compound; space group; case; functional; remark; result
Ru(10-10) with one Ru atom 4.6 Å below the surface replaced by Br; -; -; BEEF-vdW on rescaled rev-vdW-DF2 geometries; the same calculation in rev-vdW-DF2 missed its lab check on pure metals; substitutional formation energy E_f (μ_Br from gaseous HBr minus 1/2 H2, μ_Ru from bulk solid Ru) 4.44 eV
InGaZnO4 quenched into the amorphous state at 3 K ps⁻¹; -; "O atom (of a hydroxyl; neighbours In at 2.19 Å (which has 6 O), In at 2.20 Å (5 O), In at 2.29 Å (5 O); H at 0.997 Å; 1.0 Å from the defect) at interstitial H (charge +1; as a hydroxyl; nearest metals In at 2.5 Å, In at 2.7 Å, In at 2.7 Å, Zn at 2.7 Å and Ga at 2.7 Å), spectrum broadened by 1 eV, photon energies calibrated using the experimental ZnO peak"; r²SCAN with a full core hole; "not checked against measurements; a learned potential made the glass"; "O K-edge XANES peak height (absolute cross section, peak 1 of 2) 0.96 Mb; O K-edge absorption cross section at the 2nd of 2 peaks 1.77 Mb"
tetragonal (P42/nmc) ZrO2 co-doped with 3.12 at.% Gd and 3.12 at.% Ta (cation basis); -; fully relaxed Zr30GdTaO64 supercell, one special quasi-random structure; HSE06; not checked against measurements; average high-frequency dielectric constant ε_∞ 4.73
WSi2; I4/mmm, #139; tungsten-site titanium (Ti_W); optB86b-vdW on r²SCAN geometries; "not checked against measurements; may not be converged with the cell's size"; solution energy of Ti relative to bulk Ti and bulk W -0.46 eV